Rb3Li3CdCoMnSe6 (space group C2/m)
functional: r²SCAN+rVV10
cell volume per atom: 24.9 Å3/atom

MgFe5As6 (space group P2_1/m)
functional: DFT (r2SCAN)
theoretical density: 6.75 g/cc
decomposition energy ΔEd (compound minus competing phases): 119 meV per atom
cohesive energy per atom: 3.61 eV/atom
density of states at the Fermi energy: 0.48 per eV per atom

Sr3V2MoGe3 (space group P2_1/m)
functional: DFT (r2SCAN)
theoretical density: 5.17 g/cc
decomposition energy ΔEd (compound minus competing phases): 72 meV per atom
cohesive energy per atom: 4.02 eV/atom
density of states at the Fermi energy: 0.48 per eV per atom

MnFe4In5O15 (space group Cmcm)
functional: r²SCAN+U+rVV10
remark: the magnetic order is undecided
maximum on-site magnetic moment: 3.85 μ_B
saturation magnetization: 0.16 T
energy of the lowest non-ferromagnetic order relative to the ferromagnetic state: -188 meV per magnetic atom

Ga2TaTe5 (space group P-1)
functional: r²SCAN+rVV10
heat of formation: -0.35 eV/atom

half-Heusler MnNiSb (space group F-43m), species: H2O O2
functional: DFT (r2SCAN)
energy liberated on incorporation of H2O: 0.70 eV per molecule
first-step H2O uptake by mass: 7.7 %
energy liberated on incorporation of O2: 6.38 eV per molecule
first-step O2 uptake by mass: 6.8 %

Mn2F7 (space group Cmmm)
functional: r²SCAN+U fit to orders, Monte Carlo
antiferromagnetic ordering temperature T_N by total-energy mapping: 147 K

KV3O8 (potassium trivanadate) (space group P2_1/m)
functional: r²SCAN+rVV10
incompressibility: 52 GPa

Ag4P3 (space group P-1)
functional: r²SCAN+rVV10
magnetic moment: 0.00 μ_B/atom

PbNdMgOsO6 (space group P2_1)
functional: DFT (r2SCAN)
heat of formation: -2.23 eV/atom

W4MnSi2 (space group I4/mcm)
functional: DFT (r2SCAN)
magnetic moment: 0.00 μ_B/atom

MnPdZn (space group Pnma)
functional: DFT (r2SCAN)
theoretical density: 8.70 g/cc
cohesive energy per atom: 3.34 eV/atom
density of states at the Fermi energy: 0.294 per eV per atom